interstitial hydrogen in amorphous indium gallium zinc oxide (In:Ga:Zn = 1:3:6), simulation cell of 154 atoms, sample ID 4, Fermi level at the conduction band bottom, energies vs. ½H2 / HSE06 (remark: a learned potential made the glass; not checked against measurements; includes a lasting rearrangement of the glass) / ΔEf of OH adjacent to two trapped electrons at its lowest-energy site (q = -1) -1.05 eV
amorphous HfO2 surface with an OH density of 6.7 nm⁻², reaction [C6H5S]* + Hf(NMe2)4 → NMe2* + [C6H5S]Hf(NMe2)3 (Hf(NMe2)4 = tetrakis(dimethylamido)hafnium) at a full inhibitor layer of benzenethiol (bound by PhSH + OH* → C6H5S* + H2O; 4.2 per nm²), 1.19 nm² of surface per supercell / ωB97M-V//r²SCAN+rVV10 (remark: not checked against measurements; one patch of a glass that a learned potential made) / adsorbed-product state energy with respect to the isolated reactants -0.74 eV / reaction energy including product desorption, relative to the separated reactants 0.13 eV
monoclinic HfO2(010) between W(110) electrodes, model's 2 W atoms bonded to eight W and two O in the electrode in a stack / PBEsol on r²SCAN geometries (remark: atoms' shifts narrowly missed their lab check; one small model of the interface) / mean initial-state W 4f CLS relative to the average BE in the electrode interior 0.36 eV / minimum W 4f initial-state CLS with respect to the average line position in the electrode interior 0.28 eV / highest W 4f binding energy shift in the initial-state approximation, relative to the average binding energy in the electrode interior 0.44 eV
the gas-phase protolysis SiH2Cl2 + H2O2 → SiH2ClOOH + HCl / PBE0-D3(BJ)//ωB97X-D3(BJ) (remark: the same calculation in ωB97M-V missed its lab check on activation energies; part of the path wasn't followed, so the barrier may be higher) / enthalpy of activation at 298 K (singlet pathway, from separated reactants) 57.9 kJ mol⁻¹
2H-WS2 (space group P63/mmc), N on S's site next to interstitial H, 2H polytype, at the measured lattice, charge 0, atom: S with 3 W at 2.40 to 2.42 Å, 3.1 Å from the defect / r²SCAN ΔSCF (remark: such values missed their lab check, which had only other elements) / S 2p core-electron binding energy shift (ΔCEBE) relative to the pristine lattice -0.04 eV / initial-state term of ΔEB(S 2p) (defective minus perfect crystal) -0.05 eV / core-hole screening component of the sulfur 2p XPS chemical shift vs. the defect-free crystal 0.01 eV
Pt in place of one Si atom in the top plane of the Ru/Si-terminated CsCl-type RuSi(110) surface / RPBE on rescaled rev-vdW-DF2 geometries (remark: the same calculation in rev-vdW-DF2 missed its lab check on pure metals) / ΔE_sub (Pt from Pt(s), Si to Si(s)) 1.27 eV / segregation energy relative to the equivalent site 4.2 Å below the surface (negative if this site is favored) -1.23 eV
dissociation of adsorbed HCOOH into adsorbed HCOO and H on Ru(10-11) / harmonic transition-state theory on rev-vdW-DF2 (remark: this method missed its lab check on barriers) / log10 k_fwd (s⁻¹) at 200 °C 11.5 / log10 k_fwd (s⁻¹) at 300 °C 12.1 / log10 k_fwd (s⁻¹) at 400 °C 12.5 / log10 of the reverse rate constant in s⁻¹ at 300 °C, per site at unit coverages 1.4 / base-10 logarithm of the reactive sticking coefficient at 300 °C 0.0
the gas-phase oxidative addition PtCl2(CO) + H2O → PtH(OH)Cl2(CO) / ωB97X-D3(BJ) / O–H distance in the product (broken bond) 2.68 Å / residual O···H Mayer bond order in the product after cleavage of that bond 0.06 / product Pt-O bond length (bond formed by the reaction) 1.91 Å / Mayer bond order (MBO) of the newly formed Pt–O bond in the product 0.90 / product Pt-H bond length (bond formed by the reaction) 1.51 Å / Mayer bond order (MBO) of the newly formed Pt–H bond in the product 0.91
AlN(10-10) with 1 ML NH2 atop surface Al and 1 ML H atop surface N (one per site), band of the N-H stretch of hydrogen-bonded NH bonded to three Al (one mode per cell) at the reacting site after the step N-H* + MoO2Cl2 → N-MoO2Cl* + HCl, computational cell 0.9 nm² in area / rev-vdW-DF2 (remark: the product may have lower forms) / average interatomic distance in the bonds that stretch 1.044 Å
amorphous InGaZnO4 generated with a cooling rate of 270 K/ps, metal with a share of the trapped electrons at interstitial H (charge -1; with two electrons trapped on metals) / HSE06 ΔSCF on r²SCAN geometries (remark: not checked against measurements; a learned potential made the glass; without the cell's charged background, about 0.2 eV higher per unit of positive charge; some sites may ionize in a larger cell; some sites aren't minima in HSE06; some sites include a lasting rearrangement of the glass; most sites are probably less stable than at charge +1) / In 3d BE shift vs. the defect-free film's In mean (average of 35 In sites) -0.51 eV / minimum In 3d core-level shift (CLS) across 35 In sites, referenced to the mean In binding energy in the defect-free film -1.08 eV / ΔBE(In 3d) relative to the In mean in the defect-free film (max of 35 In sites) 0.06 eV / In 3d XPS binding-energy shift from the element's average in the defect-free film (mean over the 15 sites 3-fold coordinated by O) -0.39 eV / In 3d XPS binding-energy shift from the element's average in the defect-free film (mean over the 15 sites 4-fold coordinated by O) -0.57 eV / In 3d XPS binding-energy shift from the element's average in the defect-free film (mean over the 4 sites 5-fold coordinated by O) -0.62 eV
gaseous WCl3Br, name: bromotrichlorotungsten / CCSD(T)//ωB97X-D3(BJ) (remark: not checked against measurements) / IE_v 8.19 eV / IP_ad 8.04 eV / EA_v 1.62 eV / adiabatic EA 2.30 eV / vertical electron detachment energy of the anion 2.85 eV
AlN (wurtzite), Si content 18.8% of cation sites, compensating cation vacancies 6.25% of cation sites, fully relaxed Al36Si9N48 supercell, one special quasi-random structure / r²SCAN+rVV10 / average Bader charge of Al 2.50 e / average Bader charge of Si 3.16 e / average Bader charge of N -2.47 e